{"compound": "Hf₃Si₅", "space_group": "Cmcm", "method": "r2SCAN", "density [g/cm³]": 8.41, "energy above competing phases [meV/atom]": 206, "cohesive energy [eV/atom]": 5.74, "states at Fermi level [per eV per atom]": 0.28}